Computed values

| Compound | Space group | Case | Functional | Result |
|---|---|---|---|---|
| Ti₉In₃O₂ | P3̄m1 | Nb dopant on a Ti site (Nb_Ti) (13-fold site), 1 in 18 | PBEsol | substitution energy 0.30 eV |
| strontium orthogermanate | P2₁/c | H dopant on an O site (H_O) (site 3 of 4), 1 in 16 | r2SCAN+D3(BJ) | computed largest gap near E_F 2.605 eV; computed energy of the lowest unoccupied state relative to the highest occupied state 1.107 eV |